B2 YCu, (110) facet, 9.8-Å-thick slab by MACE-MPA-0 (machine-learned potential) → surface energy 0.94 J/m2
GeSi5P4N4 in Pm, monoclinic by RPBE → density of states within about 0.4 eV of the Fermi level 0.076 states/eV per atom
HgTe, thin film exposing the (110) face, ca. 12 Å thick, outermost tellurium exchanged for sulfur by GGA-PBE → electron affinity 5.05 eV
awaruite (FeNi3) by PET-OMat-S (machine-learned potential) → longitudinal speed of sound in a polycrystal 5.739 km/s, transverse speed of sound in a polycrystal 3.298 km/s, elastic Debye temperature 490.3 K [experiment: FeNi3 (phase not stated): Debye temperature = 400 K (calorimetric, approximate value, specific heat)]
Si4Ge3C in P-43m, Mg substituting for Si, 1 in 16 by GGA-PBEsol (remark: doubtful: it includes the strain energy of another functional's geometry) → substitution energy 0.17 eV
CoNiSi2 in Pmn21 by rev-vdW-DF2 → density of states within about 0.4 eV of the Fermi level 0.342 states/eV per atom
Li2HfWO6 in R3, rhombohedral, neutral hafnium vacancy defect, calculated in a cell of 40 atoms by GGA-PBE → mean outward shift of the defect site's first shell of neighbours 0.210 Å, largest shift of a host atom 0.719 Å
YN, (001) film, about 15 Å thick, with La for the outermost Y by GGA-PBEsol → ionization potential 2.05 eV
TaSnS2 in P6_3/mmc, hexagonal, neutral tantalum vacancy defect, 32-atom simulation cell, with respect to the elemental phases by r²SCAN → formation energy 4.59 eV
SrCaSn2O6 in Fm-3m, cubic by GGA-PBE (remark: doubtful) → hole mass (harmonic mean over directions) 1.035 m_e
CoZn3O4 in Pm, monoclinic, substitutional magnesium impurity at the zinc site (site 3 of 3), on 1 of 12 sublattice sites by GGA-PBEsol → net spin moment of the cell 0.000 μB, largest spin moment on one atom 2.212 μB
ZrOSe in P4/nmm, tetragonal, neutral selenium vacancy defect, 24-atom simulation cell, with respect to the elemental phases by GGA-PBE (remark: doubtful: it includes the strain energy of another functional's geometry) → formation energy 2.53 eV